First-principles data

- F on O's site in amorphous InGaZnO4 of low density (4.75 g/cm³), at an O site originally bonded to Zn at 1.95 Å, Zn at 2.00 Å, Zn at 2.05 Å, In at 2.06 Å: DFT-HSE06 (remark: a learned potential made the glass; not checked against measurements; one site in one model) Ec − ε(+/−) -0.89 eV
- substitutional nitrogen impurity (N_O) in amorphous In-Ga-Zn-O of composition In:Ga:Zn = 1:1:2, at an O site originally bonded to Ga at 1.90 Å, Zn at 2.08 Å, In at 2.09 Å, Zn at 2.25 Å: DD-PBE0 (remark: a learned potential made the glass; not checked against measurements, and a related check on crystals missed; one site in one model) Ec − ε(+/−) 1.93 eV, ε(+/−) − Ev 1.53 eV
- amorphous indium zinc oxide (1:3 In:Zn) with one O replaced by N, at an O site originally bonded to Zn at 1.93 Å, Zn at 1.96 Å, In at 2.17 Å, Zn at 2.19 Å: HSE06 (relaxed in HSE06) (remark: a learned potential made the glass; not checked against measurements, and a related check on crystals missed; one site in one model) donor ionization energy (+/0) 0.31 eV, Ec − ε(0/−) 0.58 eV, ε(+/−) − Ev 1.67 eV, ε(+/0) − Ev 1.80 eV, acceptor ionization energy (0/−) 1.53 eV
- amorphous indium gallium oxide (1:2 In:Ga) with one O replaced by N, at an O site originally bonded to Ga at 1.84 Å, Ga at 1.88 Å, In at 2.17 Å: DD-PBE0 (remark: a learned potential made the glass; not checked against measurements, and a related check on crystals missed; a single hole may be bound too weakly; one site in one model) Ec − ε(0/−) 1.31 eV, acceptor ionization energy (0/−) 2.48 eV
- substitutional nitrogen impurity (N_O) in amorphous In-Ga-Zn-O of composition In:Ga:Zn = 1:3:2, at an O site originally bonded to Ga at 1.87 Å, In at 2.07 Å, In at 2.07 Å: HISS (remark: a learned potential made the glass; not checked against measurements, and a related check on crystals missed; a single hole may be bound too weakly; one site in one model) donor ionization energy (+/0) 2.71 eV, Ec − ε(0/−) 0.73 eV, ε(+/0) − Ev 1.04 eV, acceptor ionization energy (0/−) 3.02 eV
- O_i defect in amorphous In-Ga-Zn oxide, cation ratio In:Ga:Zn = 5:1:6, at a site where it rests at charge 0 as a peroxide ion, with O bonded to Zn at 1.97 Å, Zn at 1.99 Å, and O bonded to In at 2.15 Å, In at 2.24 Å: DFT-HSE06 (remark: a learned potential made the glass; not checked against measurements, and a related check on crystals missed; a single hole may be bound too weakly; one site in one model) Ec − ε(0/−) -0.03 eV, Ec − ε(−/2−) 0.88 eV, acceptor ionization energy (0/−) 2.25 eV, ε(−/2−) − Ev 1.34 eV
- amorphous indium zinc oxide (1:2 In:Zn) with one O replaced by F, at an O site originally bonded to Zn at 2.02 Å, In at 2.09 Å, In at 2.13 Å, Zn at 2.22 Å: HSE06 (relaxed in HSE06) (remark: a learned potential made the glass; not checked against measurements; one site in one model; may include the glass's own relaxation; the ion has left its site, so it's more like an interstitial near a neutral vacancy) Ec − ε(+/−) -0.17 eV
- substitutional chlorine impurity (Cl_O) in amorphous In-Ga-Zn-O of composition In:Ga:Zn = 1:4:1, at an O site originally bonded to Ga at 1.83 Å, Ga at 1.87 Å, In at 2.25 Å: DFT-r2SCAN (remark: a learned potential made the glass; not checked against measurements; one site in one model) Ec − ε(+/−) -0.75 eV